First-principles data

| Compound | System | Functional | Remark | Sn 3d5/2 core ionization energy (relative to the vacuum level of the surface with no adsorbate, calibrated using one experimental peak) [eV] |
|---|---|---|---|---|
| (0001)-oriented α-Al2O3 with its surface hydroxylated to 15.3 bridging OH per nm² | Sn atom (bonded to 4 F, and to 2 O of the surface) of intact adsorbed SnF4, surface concentration Γ = 0.73 nm⁻² | HSE06 ΔSCF on r2SCAN+rVV10 geometries | its lab check passed, but had no case like this; its calibration, in a metal, may not carry over; at best metastable, as a reacted form is lower; a bond of the surface opens | 491.36 |